Calculated properties

* La3ZnGa3Ge2 (P-62m): r2SCAN modulus of rigidity (G) 25.0 GPa, E 67.0 GPa, ν 0.34, D_calc 6.72 g/cm^3, bulk modulus (K) 68.3 GPa, elastic anisotropy (universal index) 3.4
* intermetallic Y3Pt3Al8 (C2/m, #12): r2SCAN modulus of rigidity (G) 58.0 GPa, E 149 GPa, ν 0.28, D_calc 6.95 g/cm^3, bulk modulus (K) 114 GPa, elastic anisotropy (universal index) 0.71
* Fe2RhPd (P4/mmm): r2SCAN modulus of rigidity (G) 64.2 GPa, E 173 GPa, ν 0.35, D_calc 9.78 g/cm^3, bulk modulus (K) 191 GPa, elastic anisotropy (universal index) 0.86
* TaPt2Cu (I4/mmm): r2SCAN modulus of rigidity (G) 94.3 GPa, E 252 GPa, ν 0.34, D_calc 17.8 g/cm^3, bulk modulus (K) 259 GPa, elastic anisotropy (universal index) 1.3